Calculated properties

| Crystal | Symmetry | Case | Method | Remark | Result |
|---|---|---|---|---|---|
| Mg$_{2}$BiVO$_{6}$ | Cmcm | Se atom occupying an O lattice site (4-fold site), substitution level 1/24 | HSE | - | substitution energy 4.0 eV |
| InGaP2 | Cm | - | GGA-PBEsol | doubtful | mean electronic relative permittivity 11.19; long-wavelength refractive index (mean over directions) 3.345 |
| Hf$_{2}$FeIr$_{2}$CoGa$_{2}$ | P-4m2 | - | GGA-PBEsol | - | energy of formation -0.6 eV/atom |
| trirutile nickel tantalate | - | Cd atom occupying a Ta lattice site, substitution level 1/8 | GGA-PBEsol | - | net spin moment of the cell 5 μB; largest spin moment on one atom 1.285 μB |